First-principles data

SevenNet-0 (machine-learned potential) gives C4 Ca3 Co1 [No. 12] (remark: doubtful: it relaxed to a cell whose proportions differ from the given one's by over 8%) a bulk modulus of 63 GPa. PBEsol gives Ba4MgIn3 [R-3m] a calculated Eg of 0.00 eV. AM05 gives Al1 Fe4 [No. 87] a magnetic moment per atom of 1.68 Bohr magnetons per atom. DD-RSH-CAM predicts that C2H6Hg [No. 14] (using the C2H6Zn cell parameters) has a calculated smallest direct gap of 6.611 eV.